Formula; Symmetry; Functional; Remark; Result
L12 TiZn₃; -; RPBE//rev-vdW-DF2; not checked against measurements; harmonic enthalpy of formation at 298 K -0.181 eV/atom
V₃B₄; Immm; optB88-vdW//rev-vdW-DF2; not checked against measurements; harmonic enthalpy of formation at 298 K -0.788 eV/atom
Zr₂P; Cmmm; optB88-vdW//rev-vdW-DF2; not checked against measurements; harmonic enthalpy of formation at 298 K (from solid Zr and black phosphorus) -1.105 eV/atom
Mo8O23; P2/c; optB88-vdW//rev-vdW-DF2; "not checked against measurements; its phonons are doubtful"; harmonic enthalpy of formation at 298 K (from solid Mo and O2 gas at 1 bar) -2.144 eV/atom
Ti7Br16; Pnnm; optB88-vdW//rev-vdW-DF2; "not checked against measurements; has imaginary modes; open d shells are described poorly without a U"; harmonic enthalpy of formation at 298 K (from solid Ti and Br2 gas at 1 bar) -1.482 eV/atom
cobalt fluoride (CoF₂); P4₂/mnm; rev-vdW-DF2; "not checked against measurements; open d shells are described poorly without a U"; harmonic enthalpy of formation at 298 K (from solid Co and F2 gas at 1 bar) -1.773 eV/atom
Nb3I8; R-3m; rev-vdW-DF2; "not checked against measurements; open d shells are described poorly without a U"; harmonic enthalpy of formation at 298 K (from solid Nb and I2 gas at 1 bar) -0.819 eV/atom
zirconium triiodide (ZrI₃); P6₃/mcm; rev-vdW-DF2; "not checked against measurements; has imaginary modes"; harmonic enthalpy of formation at 298 K (from solid Zr and I2 gas at 1 bar) -1.252 eV/atom